a dielectric-dependent hybrid with spin–orbit coupling predicts that β-Al0.5In0.5GaO3/β-Al0.25Ga1.75O3 on β-Al0.25Ga1.75O3(001) (remark: this method failed a lab check: barrier for holes) has a valence band lineup (β-Al0.5In0.5GaO3 measured from β-Al0.25Ga1.75O3) of 0.206 eV. a dielectric-dependent hybrid with spin–orbit coupling gives Ba0.5Sr0.5HfO3/La0.5Bi0.5ScO3 on Ba0.5Sr0.5HfO3(001) a valence band lineup (Ba0.5Sr0.5HfO3 measured from La0.5Bi0.5ScO3) of -1.236 eV, a calculated bandgap of Ba0.5Sr0.5HfO3 of 6.000 eV and a calculated bandgap of La0.5Bi0.5ScO3 of 3.858 eV. DFT-r2SCAN predicts that the interface between a-Si0.7Hf0.3O2 and SiGe (remark: a learned potential made the glass; this method failed its lab check) has a dielectric film density of 3.711 g/cm^3 and an ε∞ of the gate dielectric of 2.463. HSE06 with spin–orbit coupling gives the InxGa1−xAs (x = 0.8125)–Al0.9375Ga0.0625As0.375Sb0.625 heterointerface on InP(001) a conduction band lineup (Al0.9375Ga0.0625As0.375Sb0.625 measured from In0.8125Ga0.1875As) of 1.054 eV, a valence band lineup (In0.8125Ga0.1875As measured from Al0.9375Ga0.0625As0.375Sb0.625) of -0.063 eV, a calculated bandgap of In0.8125Ga0.1875As of 0.421 eV and a calculated bandgap of Al0.9375Ga0.0625As0.375Sb0.625 of 1.412 eV.